First-principles data

compound; space group; method; shear modulus [GPa]; Young's modulus [GPa]; expt.
NiSrSi2O6; No. 15; r2SCAN+U; 70; 178; -
Ba2IF3; No. 129; r²SCAN; 16; 41; -
Nb; No. 191; r²SCAN; 37; 104; "Nb (Im-3m): Young's modulus 105 GPa (293 K, isotropic aggregate); Nb (bcc, Im-3m): shear modulus 37.5 GPa (polycrystal, 298 K, commercial purity)"
ReCaO4; No. 63; r²SCAN; 80; 203; -
Au3Cs2Si4O8; No. 191; r²SCAN; 21; 53; -
GaZn2Sr2LiN4; No. 12; r²SCAN; 84; 202; -
perovskite TaThN3; -; r²SCAN; 151; 379; -
RuSbS; P21; r2SCAN+rVV10; 93; 228; -